Simulation summary

## CoPSe (cobalt phosphoselenide) in P213, cubic, (001) surface plane, 5.5 Å film
r²SCAN results
mean distance to the nearest neighbour: 2.212 Å
distance between the film's outermost nuclei: 3.847 Å
shortest distance between two atoms: 2.164 Å

## Y2Sc3In3N8 in P-4m2, tetragonal
TPSSh results
computed widest gap near the Fermi level: 0.978 eV
computed gap between filled and empty levels: 0.978 eV

## LiCNS in Pnma
HSE06 results
computed smallest direct gap: 5.114 eV

## Fe3PtNi4 in Cmmm, orthorhombic
WC results
density of states within about 0.4 eV of the Fermi level: 0.794 states/eV per atom
spin polarisation near the Fermi level: -56.27 %
largest spin moment on one atom: 2.923 μB

## SrCaRuH6 in F-43m, cubic
GGA-PBEsol results
mean electron effective mass: 0.67 electron masses

## MoPtNi4 in F-43m, cubic, neutral vacancy on the nickel sublattice (VNi), 24-atom cell, from the pure elements
rev-vdW-DF2 results
remark: doubtful: it includes the strain energy of another functional's geometry
formation energy: 0.8 eV

## Nb2BGe in P63/mmc, hexagonal, zinc substitutional on germanium (ZnGe), 1 in 8
GGA-PBEsol results
density of states within about 0.4 eV of the Fermi level: 0.437 states/eV per atom

## BaSrUCoO6 in F-43m, cubic
HSE06 results
remark: doubtful
density of states within about 0.4 eV of the Fermi level: 0.356 states/eV per atom
spin polarisation near the Fermi level: -100 %

## MoPd6Zn in P4/mmm, neutral Mo-on-Zn antisite, 32-atom cell
GGA-PBEsol results
density of states within about 0.4 eV of the Fermi level: 0.802 states/eV per atom

## CaCo6As4 in P-6m2, hexagonal, iridium substitutional on cobalt (IrCo) (11-fold site), 1 in 18
mBEEF results
density of states within about 0.4 eV of the Fermi level: 0.644 states/eV per atom

## AcFBrI in R3m, rhombohedral, 2D sheet, 2 layers
r2SCAN+D3(BJ)+SOC results
remark: doubtful
ionization potential: 6.5 eV

## ZrRh3Zn2(10-10) surface in P-3m1, trigonal, 3.8 Å film
r²SCAN results
remark: doubtful
density of states within about 0.2 eV of the Fermi level: 0.730 states/eV per atom

## Hf5TaRu6(001) surface in Immm, orthorhombic, 20.3 Å film
SG4 results
remark: doubtful: it includes the strain energy of another functional's geometry
surface energy: 2.4 J/m²

## Hf6CuZn5 in C2/m, monoclinic, neutral hafnium on the zinc site (HfZn) (site 3 of 3), 24-atom cell, from the pure elements
HSE06 results
remark: doubtful: it includes the strain energy of another functional's geometry
formation energy: 1.9 eV

## Pt2Pd5(001) surface in C2/m, monoclinic, 18.2 Å film
HSE12s results
computed band gap: 0.0 eV

## CdAl4As2P2S in Pm, monoclinic
PBEsol+D3(BJ) results
mean electron effective mass: 0.32 electron masses

## InGaAs2 in P4/mmm, tetragonal
HSE06 results
density of states within about 0.4 eV of the Fermi level: 0.423 states/eV per atom
energy of mixing from InAs and GaAs in the Fm-3m structure: 42.49 meV/atom

## YMnB4 in Pbam, Ti substituting for Mn, 1 in 8
HSE06 results
remark: doubtful: the cells may be in different spin or electronic states, so their differences needn't come from the stated change
density of states within about 0.4 eV of the Fermi level: 0.116 states/eV per atom
spin polarisation near the Fermi level: -14.11 %
net spin moment of the cell: 6.954 μB
largest spin moment on one atom: 2.204 μB

## PuOsB4(010) surface in Cmmm, orthorhombic, 9.4 Å film
GGA-PBEsol results
remark: not the ground state
density of states within about 0.2 eV of the Fermi level: 1.115 states/eV per atom
spin polarisation near the Fermi level: 77.04 %
largest spin moment on one atom: 4.309 μB

## Pu2C3-type gadolinium sesquicarbide, barium substitutional on gadolinium (BaGd), 6.25% Ba
GGA-PBEsol results
lattice constant a: 8.302 Å
mean distance from the doped site to its 9 nearest neighbours: 2.868 Å
change in volume per atom: 2.916 %

## CaYS2(11-20) surface in P63/mmc, hexagonal, 3.9 Å film
r²SCAN results
density of states within about 0.2 eV of the Fermi level: 0.609 states/eV per atom

## TiRuSi in Pnma, orthorhombic, antimony substitutional on silicon (SbSi), 25% Sb
r2SCAN+D3(BJ)-ATM results
density of states within about 0.4 eV of the Fermi level: 0.527 states/eV per atom

## AgCuGa4 in P4/mmm, Zn substituting for Ag, 1 in 4
HSE06 results
density of states within about 0.4 eV of the Fermi level: 0.252 states/eV per atom

## TiWN in I41md, tetragonal, phosphorus substitutional on nitrogen (PN), 1 in 10
PET-MAD-S 1.6 (machine-learned potential) results
substitution energy: 3.7 eV

## Mg2Zn5O7 in R-3m, rhombohedral, aluminum substitutional on zinc (AlZn) (site 2 of 3), 20% Al
TPSS results
remark: doubtful
net spin moment of the cell: 0.100 μB
largest spin moment on one atom: 0.031 μB

## La2Zn4Al3Si in P-4m2
GGA-PBEsol results
density of states within about 0.4 eV of the Fermi level: 0.293 states/eV per atom

## perovskite gadolinium manganite(001) surface, 10.6 Å film
GGA-PBEsol results
remark: not the ground state
largest spin moment on one atom: 6.878 μB

## NbNi2Zn3 in P4/mmm, tetragonal, platinum substitutional on nickel (PtNi), 1 in 8
HSE06 results
density of states within about 0.4 eV of the Fermi level: 0.360 states/eV per atom

## TaMoS3Se in P-3m1, trigonal, neutral selenium on the sulfur site (SeS) (site 3 of 3), 36-atom cell, from the pure elements
BEEF-vdW results
remark: doubtful: it includes the strain energy of another functional's geometry
formation energy: 0.6 eV

## NbRh(010) surface in P21/m, monoclinic, 13.6 Å film
HSE06 results
computed band gap: 0.0 eV
experiment: bulk NbRh (phase not stated): band gap = 0 eV (a metal, no gap)

## full-Heusler FeCo2Ga
HSE06 results
density of states within about 0.4 eV of the Fermi level: 0.582 states/eV per atom
spin polarisation near the Fermi level: -56.89 %
largest spin moment on one atom: 3.217 μB

## TaRuSi(010) surface in Pnma, orthorhombic, 7.7 Å film
GGA-PBEsol results
work function: 4.8 eV